Computed values

According to DFT-LDA, Y4Si3 (space group I-43d) has a bulk modulus B of 80 GPa. At the r²SCAN level, Mg15ZrSi16O48 (space group Cmm2) shows a bulk modulus B of 216 GPa.